Calculated properties

## Mg2Zn3O5 (100) (C2/m), film thickness 3.4 Å
GGA-PBE results
E_vac − E_VBM: 4.93 eV

## argutite (GeO2), (001) slab, film thickness 5.8 Å
DFT-LDA results
E_vac − E_VBM: 8.34 eV

## ScAuGe (P63mc), (11-20) surface, 8.7 Å film
GGA-PBEsol results
E_vac − E_VBM: 4.20 eV

## γ-GaSe (R3m), sheet, 4 layers
r2SCAN+D3(BJ) results
remark: doubtful
E_vac − E_VBM: 5.50 eV
lab value: GaSe (phase not stated): ionisation energy 5.4 eV